DFT results

crystal; space group; system; functional; lattice strain Δd/d_0 of the (0001) planes [%]
TiMoCo6; P-6m2; -1% biaxial strain in the (0001) plane; r2SCAN; 0.597
V-Co compound VCo3; P6_3/mmc, hexagonal; -3% biaxial strain in the (0001) plane; r2SCAN; 1.492